First-principles data

F7H2Mg2Tl in Amm2 | r²SCAN+rVV10 | formation energy: -2.7 eV/atom